DFT results

compound; space group; method; result
Sr2Ga2SiO7; P21; r2SCAN meta-GGA; "G-modulus 48.0 GPa; elastic modulus (E) 124 GPa; transverse contraction ratio 0.29; mass density 4.47 g cm⁻³; bulk modulus (K) 98.2 GPa; universal anisotropic index 0.18"
Tl2PaF7; C2/c; HSE06 hybrid DFT; calculated band gap 4.44 eV
LaTiAs; P4/nmm; r2SCAN meta-GGA; "interband imaginary permittivity ε″ at 3 eV 9.2; interband imaginary permittivity ε″ at 5 eV 12"
Ag2MgInSe4; I-4; r2SCAN+rVV10; "plasma energy 2.04 eV; rms Fermi velocity ⟨v_F²⟩^(1/2) 2.27 ×10⁵ m/s; λ × ρ_0 29.9 ×10⁻¹⁶ Ω m²; lowest Drude plasma frequency 2.01 eV; maximum Drude plasma frequency 2.10 eV; product of resistivity and electron mean free path along the most favourable axis 28.7 ×10⁻¹⁶ Ω m²"
NaYNiH6; F-43m; r2SCAN meta-GGA; "reflectivity (450 nm) 30 %; reflectivity (550 nm) 20 %; reflectivity (633 nm) 23 %; reflectivity (650 nm) 27 %"
Sr5CaBi4; C2/m; r2SCAN+rVV10; "absorptance averaged over the solar spectrum in the opaque limit 66 %; visible transmittance T_vis at a film thickness of 10 nm 38 %; hyperbolic window width 0.00 eV; interband ε_2 averaged over 800–2500 nm 1.8"
CuInSeS; Cc; r2SCAN meta-GGA; "dE_g/dP 37.8 meV/GPa; calculated band-gap deformation potential dE_g/d ln V -2.53 eV; calculated volume deformation potential of the minimum direct band gap -2.53 eV; bulk modulus (K) 67.0 GPa"
MgZrRh; Pnma; r2SCAN meta-GGA; "CIE 1976 lightness 76; CIE 1976 a* coordinate -1; b* (CIELAB color) 2; metric chroma C*_ab 3"